{"formula": "substitutional Ti (Ru site, 4.2 Å deep) in Ru/Si-terminated RuSi(110) (CsCl prototype)", "xc": "rev-vdW-DF2", "remark": "this method missed its lab check on pure metals", "substitution energy of Ti for Ru relative to bulk Ti and bulk Ru [eV]": 0.90}
{"formula": "Br in place of one Ni atom 3.8 Å below the Ni-terminated δ-Ni2Si(100) surface", "case": "axes b < a < c, Br relaxes off the site", "xc": "rev-vdW-DF2", "remark": "this method missed its lab check on pure metals; the clean slab may be magnetic", "substitutional defect formation energy E_f (Br source: gaseous HBr − ½ H2, Ni sink: ferromagnetic solid Ni) [eV]": 4.37}
{"formula": "one Zn-for-Al substitution 5.8 Å deep in RuAl(100) with Al termination", "xc": "RPBE on rescaled rev-vdW-DF2 geometries", "remark": "the same calculation in rev-vdW-DF2 missed its lab check on pure metals", "substitution energy of Zn for Al relative to bulk Zn and bulk Al [eV]": 1.71}
{"formula": "substitutional Ge at the Mo site 4.1 Å below the Si-terminated Mo3Si(110) surface", "xc": "r2SCAN+rVV10 on rescaled rev-vdW-DF2 geometries", "remark": "the same calculation in rev-vdW-DF2 missed its lab check on pure metals", "substitution energy of Ge for Mo relative to bulk Ge and bulk Mo [eV]": 1.82}